{"formula": "corundum-type In2O3", "sg": "R-3c", "case": "+0.75% uniaxial strain along [11-20]", "xc": "PET-OMat-S (machine-learned potential)", "energy relative to the unstrained cell [meV/atom]": 0.413, "uniaxial stress, positive in tension [GPa]": 1.333}
{"formula": "hafnium tungsten oxide HfWO5", "sg": "No. 107", "xc": "PBEsol", "remark": "doubtful: it includes the strain energy of another functional's geometry", "energy of formation [eV per atom]": -2.6}
{"formula": "Nb2CS2", "case": "2D sheet, +2% uniaxial strain along the shortest lattice vector", "xc": "r2SCAN", "density of states within about 0.2 eV of the Fermi level [states/eV per atom]": 0.283}
{"formula": "MgSnN2 (magnesium tin nitride)", "sg": "No. 156", "case": "under biaxial strain of +1.6% in the (11-20) plane", "xc": "PBE", "energy relative to the unstrained cell [meV/atom]": 4.653, "mean in-plane stress, positive in tension [GPa]": 3.339}
{"formula": "TaW2ReSe8", "sg": "Pmm2", "xc": "r²SCAN+rVV10", "density of states within about 0.4 eV of the Fermi level [states/eV per atom]": 0.319, "spin polarisation near the Fermi level [%]": 12.41}
{"formula": "PbFI", "case": "sheet, -1.5% biaxial strain in its plane", "xc": "vdW-DF-cx", "electron affinity [eV]": 4.1}
{"formula": "CoGe (cobalt monogermanide)", "sg": "No. 194", "xc": "PW91", "remark": "doubtful: it includes the strain energy of another functional's geometry", "energy of formation [eV per atom]": 0.2}
{"formula": "CdCs2SeSO6", "sg": "No. 160", "xc": "LAK", "mean electron mass [electron masses]": 0.66}
{"formula": "intermetallic NiAgIn3", "sg": "No. 156", "case": "under biaxial strain of +1% in the (10-10) plane", "xc": "PW91", "computed band gap [eV]": 0.0}
{"formula": "strontium vanadium iridium oxide Sr3V2IrO9", "sg": "No. 15", "xc": "PBE+U", "energy of formation [eV per atom]": -2.6}
{"formula": "SnSiO4", "sg": "No. 186", "case": "with the lattice vectors of GeSiO4", "xc": "PBE", "mean distance to the nearest neighbour [Å]": 1.582, "mean distance from the Sn site to its 4 nearest neighbours [Å]": 1.807}
{"formula": "lanthanum thorium tungsten boride LaThW2B8", "sg": "No. 38", "case": "(001) in-plane biaxial strain of +1.5%, no out-of-plane cell relaxation", "xc": "SevenNet-0 (machine-learned potential)", "energy relative to the unstrained cell [meV/atom]": 5.917, "mean in-plane stress, positive in tension [GPa]": 5.295}
{"formula": "Hf4Se3S5", "sg": "Cm", "case": "Cm order with 58% unlike pairs", "xc": "HSE06", "computed smallest direct gap [eV]": 1.394}
{"formula": "Ge2SSe", "case": "sheet", "xc": "PBEsol", "remark": "doubtful: it relaxed to a cell whose proportions differ from the given one's by over 8%", "electron affinity [eV]": 3.4}
{"formula": "Sc2CS", "sg": "No. 156", "xc": "r2SCAN", "remark": "doubtful", "hole mass (harmonic mean over directions) [m_e]": 1.457}
{"formula": "α-GeTe", "sg": "R3m", "case": "+2.25% biaxial strain in the (0001) plane, other dimensions held", "xc": "LDA", "computed smallest direct gap [eV]": 0.548}
{"formula": "NaLiClBr", "sg": "R3m", "case": "-0.75% uniaxial strain along [0001]", "xc": "MS2", "mean electron mass [electron masses]": 0.41}
{"formula": "intermetallic Ga2Ru", "sg": "No. 123", "xc": "SevenNet-l3i5 (machine-learned potential)", "bulk modulus [GPa]": 132}
{"formula": "aluminum indium nitride Al3InN4", "sg": "No. 38", "case": "Ima2-type ordering", "xc": "SevenNet-l3i5+D3(BJ) (machine-learned potential)", "energy relative to the P-43m order [meV/atom]": 27.41}
{"formula": "AlIn3N2Sb2", "sg": "No. 35", "case": "3 GPa", "xc": "r2SCAN", "longest distance from N to its first shell of neighbours [Å]": 1.843, "change in volume [%]": -3.894}
{"formula": "Ga3In4P6As", "sg": "No. 8", "case": "[010]–[100] shear strain: +3.38%", "xc": "PET-OMat-S (machine-learned potential)", "energy relative to the unstrained cell [meV/atom]": 3.970, "shear stress [GPa]": 1.555}
{"formula": "Cr2SO6", "sg": "No. 136", "xc": "PBE+U", "volume [Å³ per atom]": 9}
{"formula": "titanium tin sulfide TiSn2S6", "sg": "No. 164", "case": "3 GPa", "xc": "HSE06", "computed band gap [eV]": 1.0}
{"formula": "CdBeSSe", "sg": "P3m1", "xc": "PBE", "computed band gap [eV]": 1.0}